Calculated properties

Task: estimate the scalar-relativistic MP2 result for the isolated neutral Ga–Hg diatomic system (lowest state found, referenced to the free atoms) (remark: not checked against measurements).
Answer: E_int at R = 2.4 Å -0.036 eV and E_int at R = 2.6 Å -0.224 eV

Q: What does scalar-relativistic PBE0 give for an isolated pair of neutral Sc and Ni atoms (lowest electronic state found, relative to the separate atoms) (remark: not checked against measurements)?
A: The E_int at R = 0.2 Å is 10895.4 eV, the E_int at R = 0.25 Å is 6655.6 eV, the E_int at R = 0.3 Å is 4263.8 eV, the E_int at R = 0.35 Å is 2872.2 eV, the E_int at R = 0.4 Å is 2028.5 eV and the E_int at R = 0.45 Å is 1480.4 eV.

Q: What does scalar-relativistic Hartree-Fock give for an isolated pair of neutral Al and Bi atoms (lowest electronic state found, relative to the separate atoms) (remark: not checked against measurements)?
A: The E_int at R = 0.6 Å is 922.2 eV, the E_int at R = 0.7 Å is 562.7 eV, the E_int at R = 0.8 Å is 351.5 eV and the E_int at R = 0.9 Å is 220.1 eV.

Q: What does scalar-relativistic PBE0 give for the isolated neutral Na–Ag diatomic system (lowest state found, referenced to the free atoms) (remark: not checked against measurements)?
A: The E_int at R = 1.1 Å is 57.88 eV, the E_int at R = 1.2 Å is 36.84 eV, the E_int at R = 1.3 Å is 23.40 eV, the E_int at R = 1.4 Å is 14.87 eV, the E_int at R = 1.5 Å is 9.409 eV and the E_int at R = 1.6 Å is 5.852 eV.

Q: What does scalar-relativistic Hartree-Fock give for the isolated neutral Li–S diatomic system (lowest state found, referenced to the free atoms) (remark: not checked against measurements)?
A: The E_int at R = 0.6 Å is 94.25 eV, the E_int at R = 0.7 Å is 57.87 eV, the E_int at R = 0.8 Å is 38.03 eV, the E_int at R = 0.9 Å is 26.42 eV, the E_int at R = 1 Å is 18.70 eV and the E_int at R = 1.1 Å is 12.96 eV.

Q: What does scalar-relativistic Hartree-Fock give for the isolated neutral O–Cu diatomic system (lowest state found, referenced to the free atoms) (remark: not checked against measurements)?
A: The E_int at R = 1.5 Å is 0.699 eV.

Task: estimate the scalar-relativistic PBE0 result for the isolated neutral C–Te diatomic system (lowest state found, referenced to the free atoms) (remark: not checked against measurements).
Answer: E_int at R = 1.6 Å -2.635 eV and E_int at R = 1.8 Å -4.586 eV

Q: What does scalar-relativistic LDA give for the isolated neutral Br–Te diatomic system (lowest state found, referenced to the free atoms) (remark: not checked against measurements)?
A: The E_int at R = 0.7 Å is 902.0 eV, the E_int at R = 0.8 Å is 547.4 eV, the E_int at R = 0.9 Å is 337.9 eV, the E_int at R = 1 Å is 215.8 eV, the E_int at R = 1.1 Å is 141.9 eV and the E_int at R = 1.2 Å is 94.86 eV.

Task: estimate the scalar-relativistic r²SCAN result for the isolated neutral Ir–Bi diatomic system (lowest state found, referenced to the free atoms) (remark: not checked against measurements).
Answer: E_int at R = 0.45 Å 8285.2 eV, E_int at R = 0.5 Å 5764.7 eV, E_int at R = 0.6 Å 3030.4 eV, E_int at R = 0.7 Å 1712.0 eV, E_int at R = 0.8 Å 1008.6 eV and E_int at R = 0.9 Å 615.3 eV

Task: estimate the scalar-relativistic Hartree-Fock result for the isolated neutral N–Fe diatomic system (lowest state found, referenced to the free atoms) (remark: not checked against measurements).
Answer: E_int at R = 0.125 Å 8959.8 eV, E_int at R = 0.15 Å 6514.7 eV, E_int at R = 0.2 Å 3717.6 eV, E_int at R = 0.25 Å 2290.3 eV, E_int at R = 0.3 Å 1507.0 eV and E_int at R = 0.35 Å 1046.1 eV

Q: What does scalar-relativistic r²SCAN give for the isolated neutral Se–La diatomic system (lowest state found, referenced to the free atoms) (remark: not checked against measurements; r2SCAN's free La atom has a configuration that isn't the lowest in CCSD(T))?
A: The E_int at R = 1.1 Å is 151.9 eV, the E_int at R = 1.2 Å is 102.8 eV, the E_int at R = 1.3 Å is 69.20 eV, the E_int at R = 1.4 Å is 46.17 eV, the E_int at R = 1.5 Å is 30.23 eV and the E_int at R = 1.6 Å is 18.89 eV.

Q: What does scalar-relativistic ωB97M-V give for the isolated neutral Rh–Bi diatomic system (lowest state found, referenced to the free atoms) (remark: not checked against measurements; lacks spin-orbit coupling, which matters here)?
A: The E_int at R = 2 Å is 1.087 eV, the E_int at R = 2.2 Å is -0.921 eV and the E_int at R = 2.4 Å is -1.685 eV.

Task: estimate the scalar-relativistic CCSD(T) result for the isolated neutral Li–Bi diatomic system (lowest state found, referenced to the free atoms) (remark: not checked against measurements).
Answer: E_int at R = 0.125 Å 10160.8 eV, E_int at R = 0.15 Å 7206.5 eV, E_int at R = 0.2 Å 4021.3 eV, E_int at R = 0.25 Å 2503.9 eV, E_int at R = 0.3 Å 1666.3 eV and E_int at R = 0.35 Å 1148.6 eV

Task: estimate the scalar-relativistic r²SCAN result for the isolated neutral Ne–Nb diatomic system (lowest state found, referenced to the free atoms) (remark: not checked against measurements).
Answer: E_int at R = 0.2 Å 7807.9 eV, E_int at R = 0.25 Å 4873.1 eV, E_int at R = 0.3 Å 3179.1 eV, E_int at R = 0.35 Å 2166.4 eV, E_int at R = 0.4 Å 1537.8 eV and E_int at R = 0.45 Å 1128.3 eV

Task: estimate the scalar-relativistic CCSD(T) result for the isolated neutral Pd–Hg diatomic system (lowest state found, referenced to the free atoms) (remark: not checked against measurements).
Answer: E_int at R = 0.9 Å 470.4 eV, E_int at R = 1 Å 299.2 eV, E_int at R = 1.1 Å 194.4 eV, E_int at R = 1.2 Å 127.7 eV, E_int at R = 1.3 Å 83.78 eV and E_int at R = 1.4 Å 54.93 eV

Task: estimate the scalar-relativistic LDA result for an isolated pair of neutral Si and Ba atoms (lowest electronic state found, relative to the separate atoms) (remark: not checked against measurements).
Answer: E_int at R = 2 Å 0.752 eV, E_int at R = 2.2 Å -0.924 eV and E_int at R = 2.4 Å -1.561 eV